We ran r2SCAN+U on RbK2VF6 in P21/c and found that its other spins edge below the valence band top is 3.46 eV and its other spins edge above the conduction band bottom is 1.24 eV.

When tetragonal SrEuCl2F2 in P4mm is calculated with DFT (r2SCAN), the other spins edge below the valence band top is 4.96 eV and the other spins edge above the conduction band bottom is 0.19 eV.

We ran r2SCAN+rVV10 on NaNpH2Cl8 in P-1 and found that its other spins edge below the valence band top is 0.86 eV and its other spins edge above the conduction band bottom is 0.70 eV.

When rhombohedral CmBr2F in R3m is calculated with r2SCAN+rVV10, the other spins edge below the valence band top is 0.15 eV and the other spins edge above the conduction band bottom is 0.51 eV.

When monoclinic CsFeScF6 in C2 is calculated with r2SCAN+U, the other spins edge below the valence band top is 1.96 eV and the other spins edge above the conduction band bottom is 0.07 eV.

When orthorhombic NaNp2F9 in Pnma is calculated with r2SCAN+U, the other spins edge below the valence band top is 1.96 eV and the other spins edge above the conduction band bottom is 0.97 eV.

We ran r2SCAN+U on Mn(SO4)F in P-1 and found that its other spins edge below the valence band top is 0.67 eV and its other spins edge above the conduction band bottom is 2.32 eV.

We ran r2SCAN+U on CrV6Sb3O24 in R3 and found that its other spins edge below the valence band top is 0.78 eV and its other spins edge above the conduction band bottom is 0.07 eV.

We ran r2SCAN+U on K5Ti3F14 in P4/mnc and found that its other spins edge below the valence band top is 4.44 eV and its other spins edge above the conduction band bottom is 0.69 eV.

When orthorhombic VP3O9 (vanadium(III) metaphosphate) in P212121 is calculated with r2SCAN+U, the other spins edge below the valence band top is 1.97 eV and the other spins edge above the conduction band bottom is 1.28 eV.

We ran DFT (r2SCAN) on orthorhombic Gd3AcV4O16 in C222 and found that its other spins edge below the valence band top is 0.01 eV and its other spins edge above the conduction band bottom is 0.04 eV.

When triclinic Mn5Cr(PO4)6 in P1 is calculated with r2SCAN+U, the other spins edge below the valence band top is 0.23 eV and the other spins edge above the conduction band bottom is 0.25 eV.

When C22H28CoN2O10 in P-1 is calculated with r2SCAN+rVV10, the other spins edge below the valence band top is 0.49 eV and the other spins edge above the conduction band bottom is 0.00 eV.

When monoclinic NiF3 (nickel trifluoride) in C2 is calculated with r2SCAN+U, the other spins edge below the valence band top is 0.57 eV and the other spins edge above the conduction band bottom is 2.08 eV.

When monoclinic BiCmI6 in C2 is calculated with r2SCAN+rVV10, the other spins edge below the valence band top is 0.14 eV and the other spins edge above the conduction band bottom is 0.30 eV.

We ran r2SCAN+U on trigonal MgZnCoF6 in P-31c and found that its other spins edge below the valence band top is 0.80 eV and its other spins edge above the conduction band bottom is 0.22 eV.